Computed values

Ba1 Pt2 Sn2 (No. 11)
functional: r²SCAN
ΔH_f: -0.87 eV atom⁻¹

Cu3 Se2 Ta1 Te2 (No. 35)
functional: r²SCAN
shear modulus G: 24 GPa
tensile modulus: 59 GPa

Pd5 Sc6 (No. 71)
functional: r²SCAN
total magnetic moment per atom: 0.00 μ_B/atom

karrooite (MgTi2O5) (Cmcm), temperature: 300
functional: r2SCAN+U
κ_ph ∥ c (300 K, BTE, r2SCAN with Hubbard U): 10.76 W/mK

Ba5Ta4O15 (P-3m1), temperature: 300
functional: Boltzmann equation in the hybrid HSE06
average κ_L at 300 K (HSE06, BTE): 2.66 W/mK
phonon thermal conductivity κ_ph in the direction where it is lowest, from the Boltzmann equation with HSE06 at 300 K: 1.81 W/mK
anisotropy factor κ_lat(max)/κ_lat(min) at T = 300 K from the BTE with the HSE06 hybrid functional: 1.70
average phonon broadening relative to mode frequency at 300 K from the BTE with the HSE06 hybrid functional: 2.30 %
wave-like tunneling fraction of κ_L at 300 K from the Boltzmann transport equation with HSE06: 17.44 %

Al4 La1 Mg8(100) (No. 139)
functional: r²SCAN
E_surf: 0.79 J m-2

Bi1 Mo1 O4 (No. 63)
functional: HSE
phonon mean free path at which the normalized cumulative κ_L reaches 0.5 (BTE with HSE06, T = 300 K): 2.8 nm
four-phonon scattering rate normalized to the total rate for heat-carrying phonons at 300 K (BTE at the HSE06 level): 16.8 %

Ba1 In4 Ir1 (No. 51)
functional: rev-vdW-DF2
total magnetic moment per atom: 0.00 μ_B/atom

I1 N1 Sr2 (No. 166)
functional: HSE
computed direct gap E_g^dir: 2.84 eV

Pd1 Se1 (No. 84)
functional: r2SCAN+rVV10
remark: only rough, in a semimetal
ratio of the two largest principal plasma energies (smaller/larger): 0.95

tetragonal BaWO₄
functional: r2SCAN+U
theoretical density: 6.33 g/cm³
formation energy ΔE_cp relative to the most competing phases: -86 meV atom⁻¹
expt.: density 6.4 g/cm³ (tetragonal)

Hf2 O1 (No. 58)
functional: r²SCAN
ħω_p (r²SCAN): 3.17 eV
electrical resistivity of a square nanowire 8 nm wide at 300 K (r2SCAN): 39.8 μΩ·cm
r2SCAN electron-phonon resistivity at 77 K in the Ziman approximation: 3.72 μΩ·cm
Drude relaxation time at 300 K (r2SCAN): 18.7 fs
temperature coefficient of resistivity (TCR) due to electron-phonon scattering at 300 K, calculated with r2SCAN: 0.381 % per K
ratio of the largest to the smallest principal resistivity: 2.00

Cd2 Hg1 Mg1 S4 (No. 121)
functional: AMSET without the carriers' screening of phonons (r2SCAN's bands fitted to HSE06's, with spin-orbit coupling)
electron mobility at 600 K (AMSET): 51 cm²/(V s)
AMSET power factor at 600 K and optimal electron doping: 2.8 μW/(cm K²)
Seebeck coefficient calculated with AMSET at 600 K and an electron concentration of 10¹⁹ cm⁻³: -191 μV/K
maximum n-type thermoelectric figure of merit at 600 K for an assumed κ_L: 0.14
electron drift mobility along the second-best axis at T = 600 K from AMSET: 51 cm²/(V s)
polar optical phonon scattering rate of electrons in the pure crystal at 600 K: 150.1 per ps

P1 Rb1 Sn1 (No. 186)
functional: PBEsol, with HSE06's band energies
product of the hole mobility and the 3/2 power of the relative DOS effective mass: 73 cm²/(V s)
in-plane hole mobility (ab plane of a tetragonal, trigonal or hexagonal crystal): 38 cm²/(V s)

Cu1 Pr1 Zn1 (No. 62)
functional: r²SCAN
shear modulus G: 17 GPa
tensile modulus: 46 GPa

yavapaiite-type BaGe(PO₄)₂, temperature: 300
functional: Boltzmann equation in r2SCAN+U
directionally averaged κ_L at 300 K (BTE, r2SCAN+U): 3.52 W/mK
lattice thermal conductivity κ_l along the lowest-conductivity direction, calculated with r²SCAN+U at 300 K: 2.30 W/mK
κ_L,max/κ_L,min (r2SCAN+U, 300 K): 2.27
r2SCAN+U average phonon linewidth-to-frequency ratio at 300 K: 2.2 %
proportion of κ_lat due to intermode phonon tunnelling at 300 K (Boltzmann transport, r²SCAN+U): 6.93 %

O6 Pb1 Ti2 (No. 60)
functional: r²SCAN
theoretical density: 6.54 g/cm³
formation energy ΔE_cp relative to the most competing phases: 13 meV atom⁻¹
cohesive energy E_c: 5.77 eV atom⁻¹

Fe5Co4Ge (C2/m), (20-1) surface
functional: r²SCAN
E_surf: 2.53 J m-2

Al1 In1 S2 Se1 (No. 9)
functional: r²SCAN
theoretical density: 3.81 g/cm³
formation energy ΔE_cp relative to the most competing phases: 22 meV atom⁻¹
cohesive energy E_c: 3.85 eV atom⁻¹

MgHgSe2 (I-42d)
functional: r2SCANh
ΔH_f: -0.89 eV atom⁻¹

Ca1 Ge1 Mg1 O4 (No. 62)
functional: HSE
computed VBM–CBM gap: 5.58 eV

dolomite-type SrSn(BO₃)₂, window: 50 180
functional: HSE
wavenumber of the most intense infrared band in the 50–180 cm⁻¹ region (HSE06): 144 cm-1
HSE06 band strength of the strongest infrared absorption between 50 and 180 cm⁻¹: 203 km/mol per formula unit
volume-normalized sum of IR mode intensities from 50 to 180 cm⁻¹ calculated with HSE06: 3.06 km/mol per Å³
fraction of the full spectrum's total infrared intensity carried by the strongest line from 50 to 180 cm⁻¹, calculated with HSE06: 3 %
highest Γ-point phonon frequency without LO–TO splitting (HSE06): 1261 cm-1

Co4 Ga1 Ge3 (No. 146)
functional: r²SCAN
V/N: 12.2 Å³ per atom

Cr3 Fe1 Mn2 O8 (No. 166), temperature: 300
functional: Boltzmann equation in the hybrid HSE06
average phonon broadening relative to mode frequency at 300 K from the BTE with the HSE06 hybrid functional: 0.86 %
wave-like tunneling fraction of κ_L at 300 K from the Boltzmann transport equation with HSE06: 1.26 %

gamma-TeO₂ (No. 19)
functional: r²SCAN
κ_L along the highest-κ direction at 300 K (r2SCAN, BTE): 2.92 W/mK

Co1 Os3(111) (No. 221), no spin
functional: r²SCAN
work function φ: 5.27 eV

Ga5 Ti4 Zn1 (No. 83)
functional: anisotropic Eliashberg theory in r2SCAN
r2SCAN superconducting critical temperature from the anisotropic Eliashberg equations with any spin–orbit coupling (SOC) correction applied: 0.0 K

F1 H1 Mg1 O1 (No. 62)
functional: r2SCAN+rVV10
lattice thermal conductivity κ_a at 300 K from r2SCAN BTE calculations: 9.16 W/mK
component of the lattice thermal conductivity tensor along b at 300 K (DFT-r2SCAN, BTE): 15.56 W/mK
κ_ph ∥ c (300 K, BTE, r2SCAN): 7.26 W/mK
Λ_50 at 300 K (phonon BTE, r2SCAN): 21.5 nm
mean κ_lat at 300 K with no phonon–isotope scattering (r2SCAN phonon BTE): 10.74 W/mK
4-phonon to total scattering rate ratio for heat-carrying modes (phonon BTE, r2SCAN, 300 K): 21.0 %

O6 Sr1 Ta2 (No. 62)
functional: HSE06, of the electrons alone, at long wavelengths
refractive index anisotropy (Δn): 0.157
refractive index: 2.045

Au1 S2 Sc1 (No. 166)
functional: HSE
computed VBM–CBM gap: 2.07 eV

Cd1 S1 (No. 186)
functional: an optimally tuned hybrid (PBE-based, with a spin-orbit correction)
computed difference between the minimum direct gap and the fundamental gap with the optimally tuned hybrid functional: 0.00 eV

Cu1 Sc1 Sr1 Te3 (No. 63)
functional: Boltzmann equation in r2SCAN+rVV10
wave-like tunneling fraction of the lattice thermal conductivity at 300 K from the Boltzmann transport equation with r2SCAN: 9.44 %
max/min LTC anisotropy at 300 K (DFT-r2SCAN + BTE): 2.61
lowest principal lattice thermal conductivity at 300 K from the phonon Boltzmann equation with r2SCAN force constants: 1.06 W/mK
average frequency-normalised phonon linewidth at 300 K (Boltzmann transport, r2SCAN): 2.91 %
average lattice thermal conductivity at 300 K from the Boltzmann transport equation with r2SCAN: 1.70 W/mK